Simulation summary

According to r²SCAN+rVV10, BiS2 (space group P21) has a calculated Eg (1L) of 1.54 eV, a calculated minimum direct band gap of the monolayer of 1.85 eV and a calculated Eg (monolayer, with SOC) of 1.10 eV.
At the r²SCAN level, Be2GeSiN4 (space group I-4) shows a hull distance of 7 meV per atom, a cohesive energy Ec of 5.49 eV/atom and a density of 4.15 g/cm^3.
According to HSE, an ordered CaSe0.8S0.2(010) slab (space group Immm, #71) (Ca5Se4S termination above Ca5Se4S, from the bulk band edges) has an electron affinity (EA) of 2.19 eV.
According to r²SCAN+rVV10, C5H4AgN2O6Re (space group P21/c, #14) has an E_f of -0.64 eV/atom.
At the r²SCAN level, a MgCd2O3(310) slab (space group Cmc21, #36) (O termination above MgCd2O2) shows a change in distance of the outermost O atoms from the slab midplane on relaxation of -0.01 Å.
At the r²SCAN with HSE06 band edges level, Sr substituting for Ag in AgInS2 (space group R-3m, #166) shows an ε(+/0) − Ev of 0.90 eV and an Ec − ε(+/0) of 0.01 eV.
According to r²SCAN, a chemically disordered alloy of Mn0.75In0.25Pd3 (space group I4/mmm, #139) has a mean atomic volume of 15.2 Å^3/atom.
At the r²SCAN with HSE06 band edges level, S substituting for F in Mg2(BO3)F (space group Pnma, #62) (remark: further charges may be stable) shows an unpaired-spin count for q = +3 of 0.00, an unpaired-spin count for q = +1 of 0.00, an unpaired-spin count for q = 0 of 1 and an unpaired-spin count for q = -1 of 0.00.
At the r²SCAN level, the (11-21) surface of WAl2 (space group P6422) (ending in WAl2 over WAl2 and WAl2) shows a change in distance of the outermost W atoms from the slab midplane on relaxation of -0.36 Å.
According to r²SCAN with HSE06 band edges, F substituting for S in In6S7 (space group P21/m, #11) (site 2e, (x, y, z) = (0.83, 0.25, 0.97), μ limit with the lowest defect E_form) has a formation energy with the Fermi level at midgap of 0.56 eV.
At the DD-RSH-CAM level, the Te vacancy in ScInTe3 (space group Cmc21, #36) (site at 0 0.06 0.75, multiplicity 4, Wyckoff letter a) (remark: further charges may be stable) shows an ε(2+/0) − Ev of 0.22 eV, an Ec − ε(2+/0) of 1.11 eV, an ε(0/2-) − Ev of 1.22 eV and an Ec − ε(0/2-) of 0.11 eV.
According to r²SCAN+rVV10 with HSE06 band edges, N on S's site in Ag2CdSnS4 (space group I-42m) has an ε(0/-) − Ev of 0.81 eV and an Ec − ε(0/-) of 0.50 eV.